formula	system	functional	remark	log10 of the uptake rate on Ru(0001) over that on SiO2 (150 °C)	log10 of the uptake rate on Ru(0001) over that on SiO2 (250 °C)	log10 of the uptake rate on Ru(0001) over that on SiO2 (350 °C)
bare Ru(0001) versus amorphous SiO2 with 4.1 OH per nm²	initial uptake of dicarbonyl(cyclopentadienyl)(ethyl)ruthenium after the inhibitor acetylacetone (enol) (100 Pa; a layer with a one-molecule gap in each cell wherever it stays), precursor at 10 Pa	transition-state theory on r²SCAN+rVV10 (no better than guessing on published processes)	this method missed its lab check on sticking probabilities; first steps on ideal surfaces, not a film's selectivity; one patch of a glass that a learned potential made; the slab has a lower form; this approach missed its lab check on selectivity; uptake on Ru(0001) may be too high; uptake on SiO2 is rough	6.3	6.1	5.9